| Crystal | Space group | Case | Method | Remark | Substitution energy E<sub>sub</sub> [eV] |
|---|---|---|---|---|---|
| hP12-WB2 | P63/mmc | Ge substituting for W, 1 in 16 | r²SCAN+SOC | - | 4.53 |
| Hf<sub>4</sub>BaS<sub>8</sub> | R-3m | O<sub>S</sub> (site 2 of 2), 1 in 16 | hybrid DFT (HSE06) | doubtful: it includes the strain energy of another functional's geometry | -1.86 |
| Cu2ZnSiSTe3 | Cm | Se substituting for Te (site 1 of 2), 1 in 12 | DFT (PBEsol) | - | -0.33 |
| Ba3BiO | Pm-3m | In substituting for Bi, 1 in 8 | hybrid DFT (HSE06) | doubtful | 0.66 |
| CuLi<sub>2</sub>As | P-3m1 | Zn<sub>Li</sub>, 1 in 36 | DFT (r2SCAN) | - | 1.77 |
| Nb<sub>2</sub>C | P-3m1 | Au<sub>Nb</sub>, 1 in 18 | hybrid DFT (HSE06) | - | 2.90 |
| Bi2Si3O9 | P63/m | S substituting for O (next to 2 Si), 1 in 18 | MACE-MPA-0 (machine-learned potential) | - | 3.89 |
| HP3-SiS<sub>2</sub> | - | Cr<sub>Si</sub>, 1 in 8 | DFT (LDA) | - | 2.06 |
| zinc-blende CdS | - | Si<sub>S</sub>, 1 in 16 | DFT (LDA) | doubtful: it includes the strain energy of another functional's geometry | 4.49 |
| ordered Hf<sub>0.5</sub>Zr<sub>0.5</sub>TaSe<sub>4</sub> | Cm | Br<sub>Se</sub> (site 6 of 8), 1 in 16 | hybrid DFT (HSE06) | doubtful: it includes the strain energy of another functional's geometry | -0.23 |
| Sr<sub>2</sub>RbO<sub>6</sub>I | R-3 | Se<sub>I</sub>, 1 in 4 | MACE-MPA-0 (machine-learned potential) | - | 0.28 |
| SrAl2Te4 | Cccm | Ge substituting for Al, 1 in 8 | hybrid DFT (HSE06) | - | 1.85 |
| ordered Zr<sub>0.5</sub>Ti<sub>0.5</sub>Se<sub>2</sub> | P2/m | Li<sub>Ti</sub>, 1 in 4 | rVV10 | - | 2.64 |
| SnGa<sub>4</sub>Sb<sub>2</sub>Te | I-42m | I<sub>Te</sub>, 1 in 4 | DFT (PBEsol) | doubtful | 0.58 |
| β-ZnP<sub>2</sub> | P2<sub>1</sub>/c | Au<sub>P</sub> (site 4 of 4), 1 in 16 | MS1 | doubtful: it includes the strain energy of another functional's geometry | 1.71 |
| SiSe<sub>2</sub> | P2<sub>1</sub>/c | Ir<sub>Si</sub> (site 2 of 2), 1 in 8 | DFT (PBEsol) | doubtful: it includes the strain energy of another functional's geometry | 2.68 |
| L12 Ni3Ge | Pm-3m | Be substituting for Ge, 1 in 8 | DFT (r2SCAN) | - | 0.48 |
| InAgZr<sub>6</sub> | Pm-3 | Ga<sub>In</sub>, 1 in 4 | optB88-vdW | doubtful: it includes the strain energy of another functional's geometry | -0.36 |
| Ba<sub>2</sub>NaO<sub>6</sub>I | I4/mmm | F<sub>O</sub>, 1 in 18 | SevenNet-l3i5+D3(BJ) (machine-learned potential) | - | -1.55 |
| SnZnAg<sub>2</sub>S<sub>4</sub> | I-42m | Se<sub>Ag</sub>, 1 in 10 | DFT (r2SCAN) | - | 2.35 |
| ZnCoZr<sub>2</sub> | P4/mmm | Al<sub>Zn</sub>, 1 in 8 | PET-OMat-S (machine-learned potential) | - | -0.25 |
| α-W<sub>2</sub>La<sub>2</sub>O<sub>9</sub> | - | Lu<sub>W</sub> (6-fold site), 1 in 4 | DFT (r2SCAN) | - | 4.21 |
| Ga<sub>5</sub>Mn<sub>2</sub>Hf | C2/m | Zr<sub>Hf</sub>, 1 in 4 | DFT (PBEsol) | doubtful: it relaxed to a cell whose proportions differ from the given one's by over 8% | -0.44 |
| orthorhombic perovskite ScYO<sub>3</sub> | - | Hf<sub>Y</sub>, 1 in 8 | hybrid DFT (HSE06) | - | 3.06 |
| ordered In<sub>1.5</sub>Ga<sub>0.5</sub>S<sub>2</sub>Te | Cm | As<sub>S</sub> (site 4 of 4), 1 in 12 | hybrid DFT (HSE06) | - | 1.85 |
| kyanite (Al<sub>2</sub>SiO<sub>5</sub>) | - | Cu<sub>Si</sub> (site 2 of 2), 1 in 8 | r²SCAN+D4 | doubtful: the cell isn't fully relaxed | 10.28 |
| Ta<sub>2</sub>O<sub>5</sub> | Cmmm | Er<sub>Ta</sub>, 1 in 12 | MS1 | doubtful: it includes the strain energy of another functional's geometry | 3.02 |
| K2VCl3F | Immm | S substituting for Cl (next to 1 V), 1 in 15 | r²SCAN+D3(BJ)-ATM | not the ground state; doubtful: it includes the strain energy of another functional's geometry | 1.57 |
| AlScO<sub>3</sub> perovskite | - | Li<sub>Sc</sub>, 1 in 8 | hybrid DFT (HSE06) | - | 9.31 |
| 1T-PtS2 | P-3m1 | Ga substituting for Pt, 1 in 9 | r²SCAN+rVV10 | - | -0.07 |
| MnCu2Ga | P4/mmm | Sn substituting for Ga, 1 in 8 | DFT (r2SCAN) | - | 0.66 |
| SnCu<sub>4</sub>Ag | F-43m | Al<sub>Sn</sub>, 1 in 4 | DFT (r2SCAN) | - | -0.29 |